Simulation summary

tetragonal TiNb2TaC4 (space group P4/mmm), zirconium dopant on a tantalum site, sublattice concentration 1/4
functional: r2SCAN meta-GGA
a: 4.461 angstrom
c: 4.453 angstrom
average bond length at the dopant site (6 nearest neighbors): 2.272 angstrom
atomic volume change ΔΩ/Ω0: 1.060 %

hexagonal InGaO3 (space group P63/mmc), lutetium dopant on an indium site, sublattice concentration 1/6
functional: r2SCAN+D3(BJ)
substitution energy: -4.78 eV

SnGeSe2 (space group P21/c)
functional: rev-vdW-DF2
mean atomic volume: 25.4 Å^3/atom

LaPtAuSi2, (100) film, about 11 Å thick (on the ordered crystal's own axes), with Pd for the outermost Au
functional: DFT (PBEsol)
DOS near EF (about ±0.2 eV): 0.504 states/eV per atom

triclinic Ti8Ta2C5 (space group P-1)
functional: vdW-DF2
DOS near EF (about ±0.4 eV): 0.696 states/eV per atom

rhombohedral SrCaSn6 (space group R-3m), (0001) face, film thickness 10.9 Å
functional: DFT (PBEsol)
E_vac − EF: 3.42 eV

Cs2Rb2TeSe (space group Imma)
functional: r2SCAN meta-GGA
bulk modulus B0: 13 GPa

vacancy-ordered double perovskite cesium hexachlorotellurate (space group Fm-3m), (111) face, film thickness 12.0 Å
functional: DFT-LDA
remark: doubtful: it includes the strain energy of another functional's geometry
surface energy σ: 0.11 J/m2

trigonal CoNiCuAl2 (space group P3m1), gold dopant on a copper site, sublattice concentration 1/6
functional: DFT-LDA
remark: doubtful: it includes the strain energy of another functional's geometry
substitution energy: -0.36 eV

Ba4AsBr5 (space group Immm), (100) surface, 7.3 Å film
functional: DFT-LDA
remark: doubtful: it includes the strain energy of another functional's geometry
surface energy σ: 0.58 J/m2

Zr2NbSi2 (space group P4/mbm), neutral Zr vacancy, 30-atom cell, from the pure elements
functional: r2SCAN+D3(BJ)-ATM
E_f: 5.07 eV

GaAl5P3Sb3 (space group Pmm2)
functional: HSE06 hybrid DFT
theoretical maximum bandgap in the neighbourhood of the Fermi energy: 0.768 eV
theoretical energy gap between occupied and unoccupied states: 0.768 eV

rhombohedral PbBi2Po4 (space group R-3m), neutral bismuth interstitial, 28-atom supercell, elemental reference states
functional: DFT-LDA
E_f: 1.75 eV

hexagonal Mg3Zr4 (space group P63/m), (0001) face, film thickness 12.4 Å
functional: rev-vdW-DF2
DOS near EF (about ±0.2 eV): 1.082 states/eV per atom

Fr9BiSb2 (space group Immm)
functional: optB88-vdW
remark: doubtful: it includes the strain energy of another functional's geometry
ΔH_mix relative to Fr3Bi (Fm-3m) and Fr3Sb (Fm-3m): 0.231 meV/atom

orthorhombic MgNi2O5 (space group C2221), neutral vacancy on the oxygen sublattice (next to 2 Mg and 2 Ni), 32-atom supercell, elemental reference states
functional: r2SCAN+rVV10
E_f: 3.35 eV

tetragonal NpPd2Si2 (space group I4/mmm), (100) face, film thickness 4.0 Å
functional: MS-B86bl
remark: not the ground state
net spin moment: 0.80 μB/atom

K2TlPO4 (space group Imm2), (100) surface, 11.3 Å film
functional: DFT (PBEsol)
valence band maximum below the vacuum level: 4.76 eV

orthorhombic V4C2Si (space group Cmcm), neutral vacancy on the carbon sublattice, 42-atom supercell, elemental reference states
functional: DFT (PBEsol)
E_f: 1.77 eV

tetragonal Sc4AsS3 (space group I4/mmm)
functional: DFT (PBEsol)
remark: without LO-TO splitting
highest-frequency Γ mode without LO–TO splitting: 326 cm-1

La3Pd2Sn4 (space group C2/m)
functional: DFT (PBEsol)
DOS near EF (about ±0.2 eV): 0.584 states/eV per atom

Sr6AsP3 (space group Cm)
functional: DFT (PBEsol)
density: 3.827 g/cm^3
average nearest-neighbor distance ⟨dNN⟩: 3.066 angstrom
a: 15.95 angstrom
b lattice parameter: 5.119 angstrom
c: 8.866 angstrom
∠(a, c) of the conventional cell: 123.8 °

triclinic Cu2C3S3 (space group P-1), antimony dopant on a carbon site (site 1 of 3), sublattice concentration 1/12
functional: DFT (PBEsol)
substitution energy: 2.66 eV

hcp cobalt (space group P63/mmc), rhenium substitutional, sublattice concentration 1/36
functional: BEEF-vdW
remark: doubtful: it includes the strain energy of another functional's geometry
substitution energy: 0.87 eV